| Crystal | Space group | Theory | Result |
|---|---|---|---|
| MnPt<sub>4</sub>Cu<sub>3</sub> | R-3m, no. 166 | DFT-r2SCAN | theoretical density 15.25 g/cm³; E<sub>hull</sub> (compound itself excluded from the hull) 50 meV atom⁻¹; cohesive energy of the solid 4.99 eV per atom; density of states at the Fermi level 0.46 per eV per atom |
| ScAg<sub>2</sub> | I4/mmm, no. 139 | DFT-r2SCAN | theoretical density 7.78 g/cm³; E<sub>hull</sub> (compound itself excluded from the hull) -55 meV atom⁻¹; cohesive energy of the solid 3.55 eV per atom; density of states at the Fermi level 0.37 per eV per atom |
| KBaBiO<sub>4</sub> | I4mm, no. 107 | DFT-r2SCAN | theoretical density 6.21 g/cm³; E<sub>hull</sub> (compound itself excluded from the hull) -24 meV atom⁻¹; cohesive energy of the solid 4.20 eV per atom |
| double perovskite barium manganese tungstate | Fm-3m, no. 225 | r2SCAN+U | theoretical density 7.28 g/cm³; E<sub>hull</sub> (compound itself excluded from the hull) -59 meV atom⁻¹ |